DFT results

With PBE+D3(BJ), we obtain for TiMoS3Se (P3m1) a formation energy of -1.0 eV per atom.

With PBE+D3(BJ), we obtain for cuprous aluminate (I-42d) (remark: doubtful) a density of states within about 0.2 eV of the Fermi level of 0.096 states/eV per atom.